Computed values

rock salt lanthanum monotelluride by r²SCAN => average DOS within approximately ±0.2 eV of the Fermi level 0.675 states/eV per atom, Fermi velocity averaged over the Fermi surface 6.707 10⁵ m/s
(100)-oriented Ni2Pt surface (Immm), 6.7 Å slab by vdW-DF-C09 => average DOS within approximately ±0.2 eV of the Fermi level 1.668 states/eV per atom, near-EF spin polarization -68.16 %, maximum site-projected spin moment 0.846 μ_B